DFT results

| compound | space group | system | theory | remark | result |
|---|---|---|---|---|---|
| TiTaSn intermetallic | I4/mmm | - | HSE | - | near-Fermi-level density of states (DOS, window half-width ≈ 0.2 eV) 0.423 states/eV per atom |
| PbMgSSe | P$\bar{6}$m2 | Sb$_{S}$ (next to 6 Mg), site fraction 1/8 | M08-SO | - | calculated E$_{LUMO}$ − E$_{HOMO}$ 2.434 eV; total spin magnetic moment of the cell 1 Bohr magnetons; largest on-site spin moment 0.478 Bohr magnetons |
| PtNi$_2$Cu$_3$Al$_6$ intermetallic | Fmm2 | Pb$_{Al}$ (next to 6 Al, 2 Cu, 4 Ni and 2 Pt), site fraction 1/12 | BEEF-vdW | - | near-Fermi-level density of states (DOS, window half-width ≈ 0.4 eV) 0.256 states/eV per atom |
| RhSn intermetallic | P$\bar{3}$m1 | Cu$_{Rh}$, site fraction 1/18 | MS-B86bl | doubtful: it includes the strain energy of another functional's geometry | energy of substitution 0.69 eV |
| ordered Hf$_{0.25}$Zr$_{0.25}$Ti$_{0.5}$NiSi | Cm | - | r²SCAN | - | avg. distance from Zr to its 12 NNs 2.942 Å |
| Pd$_4$Hf$_3$Ge$_2$Si$_2$ | C2/m | neutral Vac$_{Pd}$, 33-site supercell, all Δμ = 0 relative to the elemental phases | MACE-MPA-0 (machine-learned potential) | - | formation energy E$_f$ 1.58 eV |
| YInSe$_2$ (yttrium indium selenide) | R3m | - | GGA-PBEsol | - | calculated widest gap in the density of states around E$_F$ 0.224 eV; calculated E$_{LUMO}$ − E$_{HOMO}$ 0.224 eV |
| SrGa$_2$S$_4$ (strontium gallium sulfide) | I422 | - | LDA | - | bulk modulus 48 GPa |
| cation-ordered rocksalt NbLi$_3$O$_4$ | - | Zn$_{Nb}$, site fraction 1/4 | r²SCAN | - | total spin magnetic moment of the cell 3 Bohr magnetons; largest on-site spin moment 0.615 Bohr magnetons |
| Pd$_2$AgCu$_5$ intermetallic | I4/mmm | Au$_{Cu}$ (next to 2 Ag, 6 Cu and 4 Pd), site fraction 1/20 | r²SCAN+rVV10+SOC | doubtful: it includes the strain energy of another functional's geometry | energy of substitution 0.02 eV |
| Ca$_2$Ag intermetallic | I4/mmm | - | r²SCAN | - | cell parameter a 3.721 Å; c-axis lattice parameter 13.34 Å; mass density 3.381 g cm⁻³; average nearest-neighbour interatomic distance 3.189 Å; shortest nearest-neighbor distance 3.189 Å |
| Mo$_3$Ta$_2$S$_5$Se$_5$ | Cm | two-dimensional crystal, 2-layer-thick film | HISS | - | calculated E$_g$ 0.00 eV |
| Hf$_2$SnSe$_6$ (hafnium tin selenide) | P$\bar{3}$1m | two-dimensional crystal, 2-layer-thick film | LDA | - | ionization potential (IP) 5.97 eV |
| Zr2PtGa2 | P4/mbm | neutral Pt vacancy, 30-atom cell | r²SCAN+D3(BJ)+SOC | - | near-Fermi-level density of states (DOS, window half-width ≈ 0.4 eV) 0.454 states/eV per atom |
| RhPdCuAl | F-43m | neutral Cu-on-Al antisite, 32-atom cell | N12 | - | near-Fermi-level density of states (DOS, window half-width ≈ 0.4 eV) 0.502 states/eV per atom |
| half-Heusler TiPtGe | F-43m | Zr substituting for Pt, 1 in 8 | MS0 | - | total spin magnetic moment of the cell 4 Bohr magnetons; largest on-site spin moment 0.683 Bohr magnetons |
| Zr$_3$Co intermetallic | Cmcm | - | SevenNet-l3i5 (machine-learned potential) | - | heat of formation -0.23 eV/atom |
| Al$_5$GaP$_4$As$_2$ | P3m1 | Zn$_{Al}$ (site 1 of 5), 5% Zn doping | HSE | - | calculated widest gap in the density of states around E$_F$ 1.665 eV; calculated E$_{LUMO}$ − E$_{HOMO}$ 0.000 eV |
| TaMoN (tantalum molybdenum nitride) | Cm | - | MVS | - | near-Fermi-level density of states (DOS, window half-width ≈ 0.2 eV) 0.576 states/eV per atom; average Fermi velocity 3.551 10⁵ m/s |
| ZnCuP$_2$O$_7$ | C2 | neutral Vac$_{P}$, periodic cell with 33 atoms | AM05 | - | total spin magnetic moment of the cell 5.959 Bohr magnetons; largest on-site spin moment 1.476 Bohr magnetons |
| cubic Laves phase Cr$_2$Ta | - | Na$_{Cr}$, site fraction 1/16 | GGA-PBEsol | - | energy of substitution 4.74 eV |
| Co$_5$NiAl$_6$ intermetallic | P2/m | Fe$_{Al}$ (site 3 of 3), site fraction 1/18 | HSE12s | - | near-Fermi-level density of states (DOS, window half-width ≈ 0.4 eV) 0.265 states/eV per atom; spin polarization around the Fermi energy -26.89 %; total spin magnetic moment of the cell 23.56 Bohr magnetons; largest on-site spin moment 3.446 Bohr magnetons |
| Ir3InB | R-3m | - | r²SCAN | - | near-Fermi-level density of states (DOS, window half-width ≈ 0.4 eV) 0.382 states/eV per atom |
| TiHf$_2$SiO$_8$ | I$\bar{4}$m2 | Sc$_{Ti}$, site fraction 1/4 | r²SCAN+D3(BJ)-ATM | doubtful: the moment doesn't fit the electron count, so bands are partly filled on this k-mesh | total spin magnetic moment of the cell 0.869 Bohr magnetons; largest on-site spin moment 0.048 Bohr magnetons |
| Ca$_2$ScPd$_3$ intermetallic | - | (101) surface slab, about 10 Å thick, orientation given in the ordered crystal's axes, with strontium in place of the outermost calcium | GGA-PBEsol | - | average nearest-neighbour interatomic distance 2.767 Å; thickness between the outermost atoms 8.618 Å; nearest-neighbor distance between a substituted site and the rest of the film 2.902 Å |
| Zr$_2$RhNi$_6$ intermetallic | C2/m | - | BEEF-vdW | - | near-Fermi-level density of states (DOS, window half-width ≈ 0.2 eV) 0.975 states/eV per atom |
| InGa4Te7 | Pmn21 | neutral Ga vacancy (site 1 of 2), 24-atom cell, from the pure elements | r²SCAN | - | formation energy E$_f$ 1.93 eV |
| Al$_7$P$_4$Sb$_3$ | R3 | neutral Vac$_{Al}$ (site 1 of 3), periodic cell with 42 atoms | LAK | - | calculated widest gap in the density of states around E$_F$ 1.649 eV; calculated E$_{LUMO}$ − E$_{HOMO}$ 0.000 eV |
| YGa3 | Pm-3m | (111) surface, 9.7 Å film | LDA | doubtful: it includes the strain energy of another functional's geometry | surface energy 1.20 J/m2 |
| Mg$_{10}$NiRh$_7$Bi$_2$ intermetallic | I4/mmm | widely separated impurity pair | GGA-PBEsol | doubtful | binding energy E$_b$ of the defect pair (negative for attraction) 0.001 eV |
| TbFe2Si2 | I4/mmm, no. 139 | neutral V_Tb defect, 25-atom cell | r²SCAN | not the ground state; doubtful | near-Fermi-level density of states (DOS, window half-width ≈ 0.4 eV) 0.781 states/eV per atom; spin polarization around the Fermi energy -40.43 %; total spin magnetic moment of the cell 31.19 Bohr magnetons; largest on-site spin moment 5.889 Bohr magnetons |
| RbCdInCl6 | P312 | (11-20) surface, 6.7 Å film | N12 | - | EA 3.99 eV |